{"compound": "wurtzite GaN", "space_group": "#186", "system": "As-F pair (As_N–Fᵢ), charge 0, spin 1/2, about Cs symmetry, nucleus: F with 3 Ga at 2.04 to 2.15 Å and 1 As at 2.15 Å, part of the defect, 2.15 Å from the atom with the most spin", "method": "DFT-HSE06", "remark": "this charge is never the stable one; in a test radical the isotropic part was over 25% off the all-electron value", "smallest-magnitude ¹⁹F HFC tensor principal component [MHz]": 287, "¹⁹F principal hyperfine coupling constant (intermediate in magnitude) [MHz]": 288, "principal value of A(¹⁹F) with the largest magnitude [MHz]": 994, "core-polarisation correction to a_iso(¹⁹F) [MHz]": -163}